First-principles data

AM05 gives a neutral Hg interstitial in MgHgZn4Te6 (space group Cm) (36-atom cell, from the pure elements) (remark: doubtful: it includes the strain energy of another functional's geometry) a defect formation energy of 1.22 eV.
MACE-MPA-0 (machine-learned potential) predicts that a neutral N vacancy (next to 4 Hf and 2 W) in HfW3N2 (space group P4mm) (24-atom cell, from the pure elements) has a defect formation energy of 2.45 eV.
r2SCAN predicts that a neutral vacant O site (Va_O) (next to 2 Nb) in Ca2Nb3O8 (space group C2/m) (26-atom cell, from the pure elements) (remark: doubtful: a missing or small moment may come from starting with too little spin, or none) has a defect formation energy of 6.08 eV.
r2SCAN predicts that a neutral W-on-Ru antisite in WRuCo2 (space group P4/mmm) (32-atom cell, from the pure elements) has a defect formation energy of 0.72 eV.
MACE-MPA-0 (machine-learned potential) gives a neutral Ni-on-Co antisite (site 1 of 3) in Co3PdNi3 (space group I4mm) (35-atom cell, from the pure elements) a defect formation energy of 0.05 eV.
HSE06 gives a neutral vacant Cu site (Va_Cu) in ScHfCu (space group I4mm) (27-atom cell, from the pure elements) (remark: doubtful: it includes the strain energy of another functional's geometry) a defect formation energy of 0.99 eV.
r2SCAN predicts that a neutral Ir antisite on the Pt site (Ir_Pt) in La8RuIrPt2 (space group P2/m) (24-atom cell, from the pure elements) has a defect formation energy of 0.49 eV.
r2SCAN predicts that a neutral N vacancy (site 2 of 3) in ScHf4N5 (space group R-3m) (30-atom cell, from the pure elements) (remark: doubtful) has a defect formation energy of 3.63 eV.
HSE06 predicts that the neutral Te self-interstitial (Te_i) in InGeGaTe3 (space group P3m1) (24-atom cell, from the pure elements) (remark: doubtful: it includes the strain energy of another functional's geometry) has a defect formation energy of 3.17 eV.
HSE06 predicts that a neutral O interstitial (O_i) in NbWCN (space group Cm) (24-atom cell, from the pure elements) (remark: doubtful: it includes the strain energy of another functional's geometry) has a defect formation energy of 3.68 eV.
PBEsol predicts that a neutral Al vacancy (next to 4 Co, 3 Cu and 1 Ru) in RuCo2CuAl4 (space group R-3m) (32-atom cell, from the pure elements) has a defect formation energy of 2.75 eV.
PBEsol predicts that a neutral vacant Al site (Va_Al) in lithium aluminate (space group I41/amd) (40-atom cell, from the pure elements) has a defect formation energy of 11.84 eV.